Computed values

| Formula | Case | Functional | Remark | Log10 of the prefactor of the reaction from the adsorbed state in s⁻¹ (250 °C) | Log10 of the rate constant of the reaction from the adsorbed state in s⁻¹ (250 °C) |
|---|---|---|---|---|---|
| amorphous SiO2 with 4.1 OH per nm², carrying the product of O-H* + Mo(C6H6)2 → O-Mo(C6H6)(C6H6·H)* | reaction Mo(C6H6)(C6H6·H)* + H2 → MoH(C6H6)* + C6H6·H2, 1.45 nm² cell, gas at 10 Pa | transition-state theory on r2SCAN+rVV10 | not checked against measurements; a lower path may exist; one patch of a glass that a learned potential made; the precursor's own reaction is doubtful; the saddle covers only part of the step; the slab has a lower form | 11.0 | 2.3 |
| Ru(0001) (clean surface) | reaction [C4H4S]* + Ru(tmm)(CO)3 → [C4H4S]Ru(tmm)(CO)2* + CO (Ru(tmm)(CO)3 = tricarbonyl(trimethylenemethane)ruthenium) at a full inhibitor layer of thiophene (bound by thiophene → C4H4S*; 2.5 per nm²), less one molecule per cell,, 1.57 nm² cell, gas at 10 Pa | transition-state theory on r2SCAN+rVV10 | not checked against measurements; from a constrained structure, not a true saddle; the top may be a constrained point on the way into the layer; with estimated vibrations | 12.1 | 8.5 |